compound; symmetry; theory; result
La4NS3; Cmmm; r2SCAN; volume 24 Å³/atom
PdSr3As2; Pnma; r2SCAN+rVV10; "electrons per atom (filled shells, Pd 4d) 9.6; band centre from the valence band top (filled shells, Pd 4d) -2.81 eV; electrons per atom (filled shells, As 4s) 1.8; band centre from the valence band top (filled shells, As 4s) -10.30 eV; electrons per atom (filled shells, As 4p) 4.7; band centre from the valence band top (filled shells, As 4p) -2.16 eV"
Be3AuRh2; P4/mmm; r2SCAN; "plasma frequency 6.08 eV; rms Fermi velocity 9.15 ×10⁵ m/s; resistivity times mean free path 12.7 ×10⁻¹⁶ Ω m²; lowest plasma frequency 4.87 eV; highest plasma frequency 6.60 eV; resistivity times mean free path along best axis 10.5 ×10⁻¹⁶ Ω m²"
Al2GaZn; P63/mmc; r2SCAN; volume 16 Å³/atom